DFT results

crystal & space group & method & phonon energy below which half of the resistivity at 77 K lies [meV] \\
\hline
cubic Dy-Ni-Al compound Dy$_3$Ni$_6$Al$_2$ & Im-3m, No. 229 & r2SCAN & 13 \\
In3Se2 & R-3m & r2SCAN & 8.6 \\
hexagonal Y-Rh-Au-In compound Y$_3$RhAu$_2$In$_3$ & P-62m, No. 189 & PBEsol with spin–orbit coupling & 5.8 \\
alpha-Ta5Si3 & I4/mcm & r2SCAN & 14 \\
tetragonal strontium ruthenium boride (SrRuB) & P4/nmm, No. 129 & r2SCAN & 12 \\
tetragonal Ti-Co-Ga compound TiCoGa$_5$ & P4/mmm, No. 123 & r2SCAN & 15 \\
AlTi3N4 & Pm-3m & r2SCAN & 21 \\
Hf2In5 & P4/mbm & r2SCAN & 12 \\
tetragonal Sc-Zn-Al compound ScZnAl$_2$ & P4/mmm, No. 123 & r2SCAN & 18 \\
orthorhombic copper aluminum germanide (Cu$_6$AlGe) & Pmm2, No. 25 & r2SCAN & 14 \\
Rh3Si4 & Pnma & PBEsol & 14 \\
orthorhombic lanthanum germanide (LaGe$_5$) & Immm, No. 71 & r2SCAN & 8.3 \\
hexagonal Ni$_2$SbTe$_2$ & P6$_3$/mmc, No. 194 & PBEsol with spin–orbit coupling & 11 \\
cubic barium platinum phosphide (BaPtP) & P2$_1$3, No. 198 & r2SCAN & 11 \\
orthorhombic Ni$_2$Si (dinickel silicide) & Pmmn, No. 59 & r2SCAN & 16 \\
rhombohedral GeP$_3$ (germanium triphosphide) & R-3m, No. 166 & r2SCAN & 13 \\